## gaseous SiCl2(OtBu), name: (tert-butoxo)dichlorosilicon
G0W0@ωB97X-D3(BJ)//ωB97X-D3(BJ) results
remark: not checked against measurements
negative of the energy of occupied level 25 relative to vacuum, counted from the highest, degenerate levels grouped: 25.5 eV
negative of the energy of occupied level 26 relative to vacuum, counted from the highest, degenerate levels grouped: 25.8 eV
negative of the energy of occupied level 27 relative to vacuum, counted from the highest, degenerate levels grouped: 31.5 eV

## gaseous RhCp(vtms)(CO), name: carbonyl(cyclopentadienyl)(vinyltrimethylsilane)rhodium
G0W0@ωB97X-D3(BJ)//ωB97X-D3(BJ) results
remark: not checked against measurements
negative of the energy of occupied level 25 relative to vacuum, counted from the highest, degenerate levels grouped: 18.8 eV
negative of the energy of occupied level 26 relative to vacuum, counted from the highest, degenerate levels grouped: 21.9 eV
negative of the energy of occupied level 27 relative to vacuum, counted from the highest, degenerate levels grouped: 22.6 eV
negative of the energy of occupied level 28 relative to vacuum, counted from the highest, degenerate levels grouped: 22.7 eV
negative of the energy of occupied level 29 relative to vacuum, counted from the highest, degenerate levels grouped: 23.6 eV
negative of the energy of occupied level 30 relative to vacuum, counted from the highest, degenerate levels grouped: 27.1 eV

## gaseous Cu(hfac), name: (hexafluoroacetylacetonato)copper
G0W0@ωB97X-D3(BJ)//ωB97X-D3(BJ) results
remark: not checked against measurements
negative of the energy of occupied level 25 relative to vacuum, counted from the highest, degenerate levels grouped: 25.6 eV
negative of the energy of occupied level 26 relative to vacuum, counted from the highest, degenerate levels grouped: 32.7 eV
negative of the energy of occupied level 27 relative to vacuum, counted from the highest, degenerate levels grouped: 38.3 eV
negative of the energy of occupied level 28 relative to vacuum, counted from the highest, degenerate levels grouped: 41.0 eV

## gaseous PtMe2(cod), name: (1,5-cyclooctadiene)dimethylplatinum
G0W0@ωB97X-D3(BJ)//ωB97X-D3(BJ) results
remark: not checked against measurements
negative of the energy of occupied level 25 relative to vacuum, counted from the highest, degenerate levels grouped: 24.8 eV
negative of the energy of occupied level 26 relative to vacuum, counted from the highest, degenerate levels grouped: 26.4 eV

## gaseous Fe(CO)3(NMe3), name: tricarbonyl(trimethylamine)iron
G0W0@ωB97X-D3(BJ)//ωB97X-D3(BJ) results
remark: not checked against measurements
negative of the energy of occupied level 25 relative to vacuum, counted from the highest, degenerate levels grouped: 33.7 eV

## gaseous Mo(acac)3, name: tris(acetylacetonato)molybdenum
G0W0@ωB97X-D3(BJ)//ωB97X-D3(BJ) results
remark: not checked against measurements
negative of the energy of occupied level 25 relative to vacuum, counted from the highest, degenerate levels grouped: 19.0 eV
negative of the energy of occupied level 26 relative to vacuum, counted from the highest, degenerate levels grouped: 22.3 eV
negative of the energy of occupied level 27 relative to vacuum, counted from the highest, degenerate levels grouped: 23.7 eV
negative of the energy of occupied level 28 relative to vacuum, counted from the highest, degenerate levels grouped: 24.3 eV
negative of the energy of occupied level 29 relative to vacuum, counted from the highest, degenerate levels grouped: 31.1 eV